Computed values

Within transition-state theory on HSE06-D3(BJ)//r2SCAN+rVV10 with a ωB97M-V cluster correction, the reaction O-Al(iBu)2* → O-AlH(iBu)* + Me2C=CH2 (β-hydride elimination; following O-H* + Al(iBu)3 → O-Al(iBu)2* + isobutane; the grafted Al is bonded to one O and one OH of the surface) on low-cristobalite SiO2(101) carrying 4.9 single (Q³) SiOH groups per 100 Å² (calculated in a cell of 1.63 square nanometers) (remark: not checked against measurements; a higher saddle may lie on the way; the products lie above the transition state) is found to have a log₁₀[k(100 °C)/s⁻¹] for the barrier-crossing step of -10.9, a log₁₀[k(200 °C)/s⁻¹] for the barrier-crossing step of -5.7, a log₁₀[k(300 °C)/s⁻¹] for the barrier-crossing step of -2.3 and a log₁₀[k(400 °C)/s⁻¹] for the barrier-crossing step of 0.1.